Simulation summary

1. WP8O12 (space group R-3m): r2SCAN meta-GGA rigidity modulus 27 GPa, modulus of elasticity 63 GPa
2. Lu2TiTa2Si4 (space group Pnma): r2SCAN meta-GGA rigidity modulus 102 GPa, modulus of elasticity 250 GPa
3. LiMn3Sb2 (space group P4/nmm): r2SCAN meta-GGA rigidity modulus 26 GPa, modulus of elasticity 66 GPa
4. Cs4Fe5Ge4Si3O24 (space group P-1): r2SCAN+U rigidity modulus 16 GPa, modulus of elasticity 42 GPa
5. HfMo7N12 (space group Cm): DFT (PBEsol) rigidity modulus 147 GPa, modulus of elasticity 366 GPa
6. Cs6Pb5InBr18 (space group P-1): r2SCAN+rVV10 rigidity modulus 7 GPa, modulus of elasticity 17 GPa
7. In4Nb7Mo5O24 (space group Pm): r2SCAN meta-GGA rigidity modulus 38 GPa, modulus of elasticity 99 GPa
8. AlIr2O6 (space group Pbcn): r2SCAN meta-GGA rigidity modulus 106 GPa, modulus of elasticity 277 GPa
9. BiInWO6 (space group Pca2_1): r2SCAN+rVV10 rigidity modulus 56 GPa, modulus of elasticity 144 GPa
10. Zr3TeO8 (space group P2_1/c): r2SCAN meta-GGA rigidity modulus 36 GPa, modulus of elasticity 94 GPa
11. Li3VO4 (space group I-43m): r2SCAN+U rigidity modulus 74 GPa, modulus of elasticity 178 GPa
12. WCoB (space group Pnma): r2SCAN meta-GGA rigidity modulus 215 GPa, modulus of elasticity 537 GPa
13. B3ON2F (space group P2_1/c): r2SCAN+rVV10 rigidity modulus 33 GPa, modulus of elasticity 81 GPa
14. Na7Ti12O28 (space group Pm): r2SCAN meta-GGA rigidity modulus 42 GPa, modulus of elasticity 109 GPa
15. Tl3CdCl5 (space group C2/m): r2SCAN+rVV10 rigidity modulus 8 GPa, modulus of elasticity 23 GPa
16. BaCrO4 (space group I41/a): r2SCAN meta-GGA rigidity modulus 19 GPa, modulus of elasticity 53 GPa
17. Ba3PtO4 (space group P-1): r2SCAN meta-GGA rigidity modulus 40 GPa, modulus of elasticity 105 GPa
18. Cs2Cu2TiGeO6 (space group P2_1/m): r2SCAN+rVV10 rigidity modulus 13 GPa, modulus of elasticity 35 GPa
19. CoMn7O8 (space group F-43m): r2SCAN meta-GGA rigidity modulus 25 GPa, modulus of elasticity 71 GPa
20. Nd8V7SiO32 (space group I222): r2SCAN meta-GGA rigidity modulus 42 GPa, modulus of elasticity 113 GPa
21. Sr3MoO6 (space group R-3): r2SCAN meta-GGA rigidity modulus 38 GPa, modulus of elasticity 101 GPa
22. Co21Cu6Al25Ge2 (space group Cmmm): r2SCAN meta-GGA rigidity modulus 102 GPa, modulus of elasticity 255 GPa
23. SmFe2Si2 (space group I4/mmm): DFT (PBEsol) rigidity modulus 87 GPa, modulus of elasticity 218 GPa
24. Zr19N20 (space group I4/m): r2SCAN meta-GGA rigidity modulus 158 GPa, modulus of elasticity 392 GPa
25. La12GaSi5 (space group Immm): r2SCAN+rVV10 rigidity modulus 21 GPa, modulus of elasticity 55 GPa
26. Ga2O3 (space group P-3m1): r2SCAN+rVV10 rigidity modulus 27 GPa, modulus of elasticity 73 GPa [experimental value: Ga2O3 (β, C2/m): shear modulus = 88 GPa (298 K, Voigt average of measured single-crystal stiffnesses), Young's modulus = 228 GPa (single crystal)]
27. Ca3Ga2Ge3O12 (space group Ia-3d): DFT (PBEsol) rigidity modulus 75 GPa, modulus of elasticity 191 GPa [experimental value: shear modulus = 71 GPa (garnet, single crystal, average from measured elastic constants, Brillouin scattering), Young's modulus = 186 GPa (garnet, single crystal, average from measured elastic constants, Brillouin scattering)]
28. CaY2ZrTe6 (space group C2/m): r2SCAN+rVV10 rigidity modulus 19 GPa, modulus of elasticity 47 GPa
29. KMo2O4 (space group P-1): r2SCAN meta-GGA rigidity modulus 47 GPa, modulus of elasticity 122 GPa
30. BaCuGa (space group I4_1md): r2SCAN meta-GGA rigidity modulus 12 GPa, modulus of elasticity 32 GPa
31. Sr3Al2O6 (space group I4/mmm): r2SCAN meta-GGA rigidity modulus 76 GPa, modulus of elasticity 191 GPa
32. TaN (space group Pm): r2SCAN meta-GGA rigidity modulus 222 GPa, modulus of elasticity 547 GPa [experimental value: TaN (hexagonal): Young's modulus = 590 GPa]